Calculated properties

underdense amorphous InGaZnO4 of density 4.75 g/cm³, O atom (bonded to 1 In, 1 Ga and 1 Zn at 1.86 to 2.15 Å), sample 1, generated by quenching, no defect introduced | r²SCAN with semicore states (remark: such values missed their lab check; a learned potential made the glass) | quadrupole coupling C_Q of ¹⁷O: -2.25 MHz